Computed values

Q: What does r²SCAN give for orthorhombic Li2MgSiS4 (space group Pmn21, orthorhombic)?
A: The effective mass of electrons is 0.65 m_e.

Task: estimate the r²SCAN result for tetragonal Y5InSn2 (space group I4/mcm, tetragonal).
Answer: volume per atom 29.0 Å^3/atom

Q: What does r²SCAN give for cubic HfCo4Sn (space group F-43m, cubic)?
A: The imaginary dielectric function ε2 (interband only) at 3 eV is 19 and the imaginary dielectric function ε2 (interband only) at 5 eV is 10.

Q: What does r²SCAN give for cubic ReTcO6 (space group Fm-3m, cubic)?
A: The spectral position of the reflectivity minimum is 610 nm and the reflectance at the dip minimum is 3 %.